Calculated properties

Pt3Pd3Si2Ge (space group P-6, hexagonal) / PBE (remark: doubtful: it includes the strain energy of another functional's geometry) / mixing energy relative to PtPdSi and PtPdGe in the P-62m structure: -12.08 meV per atom
Pt3Pd3SiGe2 (space group P-6, hexagonal) / MS2 (remark: doubtful: it includes the strain energy of another functional's geometry) / mixing energy relative to PtPdSi and PtPdGe in the P-62m structure: 7.858 meV per atom